Computed values

triclinic C10H15N9Zn (No. 2) by r2SCAN+rVV10 -> Zn 3d PDOS per atom integrated over occupied states 9.9, Zn 3d-band center vs. VBM (occupied states) -4.90 eV, C 2p PDOS per atom integrated over occupied states 2.8, C 2p-band center vs. VBM (occupied states) -5.43 eV, N 2p PDOS per atom integrated over occupied states 3.3, N 2p-band center vs. VBM (occupied states) -4.25 eV
cubic ZrTaMoIr (No. 216) by DFT (r2SCAN) -> Ir 5d PDOS per atom integrated over occupied states 7.8, centroid of the occupied Ir 5d PDOS (EF = 0) -4.00 eV
monoclinic LiSr2CeSe4 (No. 10) by r2SCAN+rVV10 -> Ce 5d PDOS per atom integrated over occupied states 1.8, Ce 4f PDOS per atom integrated over occupied states 1.2, Ce 4f-band center vs. VBM (occupied states) -0.24 eV, Se 4p PDOS per atom integrated over occupied states 5.1, Se 4p-band center vs. VBM (occupied states) -2.59 eV
triclinic AgMo3O4(PO4)3 (No. 2) by r2SCAN+U -> O 2p PDOS per atom integrated over occupied states 4.9, O 2p-band center vs. VBM (occupied states) -4.01 eV
tetragonal ScRh2Ge2 (No. 139) by DFT (r2SCAN) -> Sc 3d PDOS per atom integrated over occupied states 1.7, centroid of the occupied Sc 3d PDOS (EF = 0) -2.09 eV, Rh 4d PDOS per atom integrated over occupied states 8.4, centroid of the occupied Rh 4d PDOS (EF = 0) -3.17 eV, Ge 4s PDOS per atom integrated over occupied states 1.3, centroid of the occupied Ge 4s PDOS (EF = 0) -9.79 eV
Ba3Ga3Si (Imm2) by DFT (r2SCAN) -> Ba 5p PDOS per atom integrated over occupied states 6.0, centroid of the occupied Ba 5p PDOS (EF = 0) -13.87 eV, Ga 4s PDOS per atom integrated over occupied states 1.3, centroid of the occupied Ga 4s PDOS (EF = 0) -5.85 eV, Ga 4p PDOS per atom integrated over occupied states 2.8, centroid of the occupied Ga 4p PDOS (EF = 0) -1.71 eV
orthorhombic RbAu2PS4 (No. 23) by r2SCAN+rVV10 -> Rb 4p PDOS per atom integrated over occupied states 6.0, Rb 4p-band center vs. VBM (occupied states) -10.72 eV, Au 5d PDOS per atom integrated over occupied states 9.6, Au 5d-band center vs. VBM (occupied states) -3.31 eV, P 3p PDOS per atom integrated over occupied states 2.8, S 3p PDOS per atom integrated over occupied states 4.6
orthorhombic ordered HfGa0.5Al0.5 (No. 38) by DFT (r2SCAN) -> Al 3p PDOS per atom integrated over occupied states 2.2, centroid of the occupied Al 3p PDOS (EF = 0) -3.00 eV
YMn3Ge2 (C2/m) by DFT (r2SCAN) -> Ge 4p PDOS per atom integrated over occupied states 3.4, centroid of the occupied Ge 4p PDOS (EF = 0) -3.26 eV
rhombohedral CaB9N (No. 166) by DFT (r2SCAN) -> B 2p PDOS per atom integrated over occupied states 2.2, B 2p-band center vs. VBM (occupied states) -4.74 eV, N 2p PDOS per atom integrated over occupied states 4.2, N 2p-band center vs. VBM (occupied states) -5.13 eV
rhombohedral Na3Ce3SnS8 (No. 166) by r2SCAN+rVV10 -> S 3p PDOS per atom integrated over occupied states 4.7, centroid of the occupied S 3p PDOS (EF = 0) -2.89 eV
orthorhombic RbBa2BiO5 (No. 71) by DFT (r2SCAN) -> Rb 4p PDOS per atom integrated over occupied states 6.0, Rb 4p-band center vs. VBM (occupied states) -9.66 eV, Ba 5p PDOS per atom integrated over occupied states 5.9, Ba 5p-band center vs. VBM (occupied states) -10.56 eV, Bi 6s PDOS per atom integrated over occupied states 1.0, Bi 6s-band center vs. VBM (occupied states) -8.17 eV
tetragonal LaAgGa2Al4 (No. 123) by DFT (r2SCAN) -> Ga 4s PDOS per atom integrated over occupied states 1.0, centroid of the occupied Ga 4s PDOS (EF = 0) -7.56 eV, Ga 4p PDOS per atom integrated over occupied states 2.4, centroid of the occupied Ga 4p PDOS (EF = 0) -3.47 eV, Al 3p PDOS per atom integrated over occupied states 2.1, centroid of the occupied Al 3p PDOS (EF = 0) -3.91 eV
rhombohedral K2LiRh3F12 (No. 166) by DFT (r2SCAN) -> K 3p PDOS per atom integrated over occupied states 6.0, K 3p-band center vs. VBM (occupied states) -12.45 eV, Rh 4d PDOS per atom integrated over occupied states 7.1, Rh 4d-band center vs. VBM (occupied states) -2.05 eV, F 2p PDOS per atom integrated over occupied states 5.6, F 2p-band center vs. VBM (occupied states) -4.37 eV
tetragonal Ca2Pt3GaGe4 (No. 115) by DFT (r2SCAN) -> Ge 4s PDOS per atom integrated over occupied states 1.5, centroid of the occupied Ge 4s PDOS (EF = 0) -9.12 eV, Ge 4p PDOS per atom integrated over occupied states 3.0, centroid of the occupied Ge 4p PDOS (EF = 0) -3.79 eV
NH4Ni(HCO2)Cl2 (C2/c) by r2SCAN+U+rVV10 -> C 2p PDOS per atom integrated over occupied states 2.0, C 2p-band center vs. VBM (occupied states) -6.55 eV, O 2p PDOS per atom integrated over occupied states 4.8, O 2p-band center vs. VBM (occupied states) -4.05 eV, Cl 3p PDOS per atom integrated over occupied states 5.6, Cl 3p-band center vs. VBM (occupied states) -1.97 eV
hexagonal WTe2 (tungsten(IV) telluride) (No. 187) by r2SCAN+rVV10 -> W 5d PDOS per atom integrated over occupied states 5.2, W 5d-band center vs. VBM (occupied states) -2.43 eV, Te 5s PDOS per atom integrated over occupied states 1.8, Te 5s-band center vs. VBM (occupied states) -11.40 eV, Te 5p PDOS per atom integrated over occupied states 4.1, Te 5p-band center vs. VBM (occupied states) -3.20 eV
CaAgGe2O6 (C2/c) by DFT (r2SCAN) -> Ag 4d PDOS per atom integrated over occupied states 9.4, Ag 4d-band center vs. VBM (occupied states) -2.74 eV, Ge 4s PDOS per atom integrated over occupied states 0.5, Ge 4s-band center vs. VBM (occupied states) -7.50 eV, Ge 4p PDOS per atom integrated over occupied states 1.0, Ge 4p-band center vs. VBM (occupied states) -4.32 eV
cubic HfMn4Ga (No. 216) by DFT (r2SCAN) -> Hf 5d PDOS per atom integrated over occupied states 3.2, centroid of the occupied Hf 5d PDOS (EF = 0) -2.30 eV, Mn 3d PDOS per atom integrated over occupied states 5.8, centroid of the occupied Mn 3d PDOS (EF = 0) -2.34 eV, Ga 4s PDOS per atom integrated over occupied states 1.2, centroid of the occupied Ga 4s PDOS (EF = 0) -7.25 eV
Ca2RhCuSn4 (Amm2) by DFT (r2SCAN) -> Rh 4d PDOS per atom integrated over occupied states 8.6, centroid of the occupied Rh 4d PDOS (EF = 0) -2.50 eV, Cu 3d PDOS per atom integrated over occupied states 9.7, centroid of the occupied Cu 3d PDOS (EF = 0) -3.55 eV, Sn 5s PDOS per atom integrated over occupied states 1.6, centroid of the occupied Sn 5s PDOS (EF = 0) -7.53 eV
orthorhombic Ba4ZnAl3 (No. 25) by DFT (r2SCAN) -> Ba 5p PDOS per atom integrated over occupied states 6.0, centroid of the occupied Ba 5p PDOS (EF = 0) -14.27 eV, Zn 3d PDOS per atom integrated over occupied states 10, centroid of the occupied Zn 3d PDOS (EF = 0) -7.34 eV, Al 3p PDOS per atom integrated over occupied states 3.1, centroid of the occupied Al 3p PDOS (EF = 0) -1.52 eV
orthorhombic Cd3TeSe2 (No. 43) by r2SCAN+rVV10 -> Se 4p PDOS per atom integrated over occupied states 5.2, Se 4p-band center vs. VBM (occupied states) -2.21 eV
C13H12Cl2N2OZn (P-1) by r2SCAN+rVV10 -> N 2p PDOS per atom integrated over occupied states 3.6, N 2p-band center vs. VBM (occupied states) -4.71 eV, H 1s PDOS per atom integrated over occupied states 0.7, H 1s-band center vs. VBM (occupied states) -5.51 eV, Zn 3d PDOS per atom integrated over occupied states 10, Zn 3d-band center vs. VBM (occupied states) -5.13 eV
Mg2Pd4Pt2B (I4/mmm) by DFT (r2SCAN) -> Pd 4d PDOS per atom integrated over occupied states 9.4, centroid of the occupied Pd 4d PDOS (EF = 0) -2.78 eV, Pt 5d PDOS per atom integrated over occupied states 9.1, centroid of the occupied Pt 5d PDOS (EF = 0) -3.02 eV, B 2p PDOS per atom integrated over occupied states 2.4, centroid of the occupied B 2p PDOS (EF = 0) -5.10 eV
Rb (I41/amd) by DFT (r2SCAN) -> Rb 4p PDOS per atom integrated over occupied states 6.0, centroid of the occupied Rb 4p PDOS (EF = 0) -13.78 eV
orthorhombic Zr2Rh2Zn (No. 71) by DFT (r2SCAN) -> Zr 4d PDOS per atom integrated over occupied states 3.0, centroid of the occupied Zr 4d PDOS (EF = 0) -2.44 eV, Rh 4d PDOS per atom integrated over occupied states 8.4, centroid of the occupied Rh 4d PDOS (EF = 0) -2.99 eV, Zn 3d PDOS per atom integrated over occupied states 9.9, centroid of the occupied Zn 3d PDOS (EF = 0) -7.32 eV
tetragonal SrAu2In2 (No. 139) by DFT (r2SCAN) -> Au 5d PDOS per atom integrated over occupied states 9.7, centroid of the occupied Au 5d PDOS (EF = 0) -4.77 eV, In 5s PDOS per atom integrated over occupied states 1.3, centroid of the occupied In 5s PDOS (EF = 0) -5.53 eV, In 5p PDOS per atom integrated over occupied states 2.3, centroid of the occupied In 5p PDOS (EF = 0) -3.16 eV
tetragonal ordered Au3In0.5Ga0.5 (No. 123) by DFT (r2SCAN) -> Au 5d PDOS per atom integrated over occupied states 9.7, centroid of the occupied Au 5d PDOS (EF = 0) -4.75 eV, In 5s PDOS per atom integrated over occupied states 1.3, centroid of the occupied In 5s PDOS (EF = 0) -6.34 eV, In 5p PDOS per atom integrated over occupied states 2.4, centroid of the occupied In 5p PDOS (EF = 0) -4.32 eV
rhombohedral Ti4C3N (No. 166) by DFT (r2SCAN) -> Ti 3d PDOS per atom integrated over occupied states 2.6, centroid of the occupied Ti 3d PDOS (EF = 0) -3.66 eV, C 2p PDOS per atom integrated over occupied states 3.4, centroid of the occupied C 2p PDOS (EF = 0) -3.49 eV, N 2p PDOS per atom integrated over occupied states 4.2, centroid of the occupied N 2p PDOS (EF = 0) -4.91 eV
monoclinic C12H8BrFO (No. 9) by r2SCAN+rVV10 -> C 2p PDOS per atom integrated over occupied states 2.8, C 2p-band center vs. VBM (occupied states) -5.08 eV, H 1s PDOS per atom integrated over occupied states 0.7, H 1s-band center vs. VBM (occupied states) -6.16 eV, O 2p PDOS per atom integrated over occupied states 4.3, O 2p-band center vs. VBM (occupied states) -5.14 eV
tetragonal La2Rh4ZnGa3 (No. 115) by DFT (r2SCAN) -> La 5d PDOS per atom integrated over occupied states 2.0, centroid of the occupied La 5d PDOS (EF = 0) -2.73 eV, La 4f PDOS per atom integrated over occupied states 0.2, centroid of the occupied La 4f PDOS (EF = 0) -1.86 eV, Rh 4d PDOS per atom integrated over occupied states 8.5, centroid of the occupied Rh 4d PDOS (EF = 0) -2.39 eV
KNpPuBr6 (P-31c) by r2SCAN+U -> Pu 5f PDOS per atom integrated over occupied states 5.9, Pu 5f-band center vs. VBM (occupied states) -0.36 eV, Br 4p PDOS per atom integrated over occupied states 5.4, Br 4p-band center vs. VBM (occupied states) -4.77 eV